Calculated properties

We ran evGW0 from r2SCAN on trigonal Bi4As2Se3 [P-3m1, No. 164] and found that its minimum direct band gap (evGW0) is 0.81 eV. When orthorhombic Ba2Sc2O5 [Pbam, No. 55] is calculated with r2SCAN, the bulk elastic modulus is 108 GPa. When a (112)-oriented tetragonal calcium tungstate surface [I41/a, No. 88] is calculated with r2SCAN+rVV10, the specific surface energy is 0.85 J/m². We ran r2SCAN on CsMnH3 [R-3m] and found that its density is 4.04 g/cm3, its signed distance to the hull of all other phases (positive above) is 27 meV atom⁻¹ and its energy of cohesion is 2.36 eV atom⁻¹. We ran r2SCAN on tetragonal Ti2Ge [I4/mcm, No. 140] and found that its atomic volume is 16.1 Å^3/atom. When Sc2GeO5 [C2/c] is calculated with r2SCAN, the formation energy is -3.12 eV atom⁻¹. When the (10-17) surface of Zr4TiN5 [R-3m] is calculated with r2SCAN, the specific surface energy is 1.75 J/m². When monoclinic Mg2NiTa2O8 [C2/c, No. 15] is calculated with HSE06, the Λ_50 at 300 K (phonon BTE, HSE06) is 34.2 nm and the 4ph share of the total scattering rate of heat-carrying phonons at 300 K (HSE06 phonon BTE) is 5.0 %. When chalcopyrite BeSiAs2 [I-42d, No. 122] (temperature: 300, mass of: Be, mass: 69.7) is calculated with Boltzmann equation in the hybrid HSE06, with Be's mass set to 69.7, the average κ_L at 300 K (HSE06 BTE, one element's mass modified) is 46.24 W/m·K, the largest principal value of the HSE06 BTE lattice thermal conductivity tensor at 300 K after mass substitution on one element is 46.88 W/m·K, the HSE06 Boltzmann-transport lattice thermal conductivity κ_l along the poorest-conducting direction at 300 K after mass substitution on one element is 44.97 W/m·K, the phonon thermal conductivity anisotropy (highest/lowest direction) at 300 K from the Boltzmann equation in HSE06, with mass substitution on one element is 1.04, the mean lattice thermal conductivity κ_l at 300 K from HSE06 Boltzmann transport, with all elements monoisotopic and one assigned a different mass is 46.42 W/m·K and the mean relative phonon linewidth at 300 K (BTE, HSE06, one element's mass changed) is 0.30 %. When rhombohedral Ba5Al9 [R-3m, No. 166] is calculated with r2SCAN, the E_p,mid/E_p,max of the three principal plasma energies is 1, the flat-surface solar absorptance is 43 %, the T_vis (daylight, 10 nm thick film) is 21 %, the LSPR quality factor −ε′/ε″ (λ = 800 nm) is 0.00, the reflectance R at λ = 800 nm is 54 % and the reflectance difference between polarizations at 800 nm is 6 points. When a (11-1) slab of monoclinic Na2MgHf(PO4)2(SO4) [Cc, No. 9] is calculated with r2SCAN, the specific surface energy is 0.64 J/m². We ran r2SCAN on tetragonal nickel tantalate [P42/mnm, No. 136] and found that its bulk elastic modulus is 210 GPa. We ran HSE06 with spin-orbit coupling where it matters, at 300 K on tetragonal Ga4GeSb2Te [I-4, No. 82] (carriers: electrons) and found that its density of states effective mass for electrons m_de with the HSE06 hybrid functional is 0.06 mₑ. We ran r2SCAN on tetragonal SrPd2Zn2 [I4/mmm, No. 139] and found that its atomic volume is 19.9 Å^3/atom. We ran r2SCAN+rVV10 on a (01-15)-oriented rhombohedral Sc4GeTe3 surface [R-3m, No. 166] and found that its WF is 3.78 eV. We ran r2SCAN+rVV10 on monoclinic Th5As4Te [C2/m, No. 12] and found that its net spin moment is 0.00 μB/atom.